Calculated properties

Cu3FrS2 (space group P-3m1), neutral O interstitial (O_i), supercell of 36 atoms; HSE06; calculated widest DOS gap near the Fermi level EF 1.516 eV; calculated energy separation between the highest filled and lowest empty states 0.000 eV; total spin moment ms of the cell 2 Bohr magnetons; highest spin moment of any atom 0.472 Bohr magnetons
InNi4Y (space group F-43m), neutral N interstitial (N_i), 24-atom supercell, referenced to the pure elements; PBEsol; E_form 0.7 eV
ScMnPd6 (space group P4/mmm); PBEsol+DMFT; long-time d-shell moment in the paramagnet (maximum over sites) 4.127 Bohr magnetons; maximum equal-time d-shell moment 4.204 Bohr magnetons
FeSc5 (space group P-1); r²SCAN+rVV10; cell volume per atom 21 Å3/atom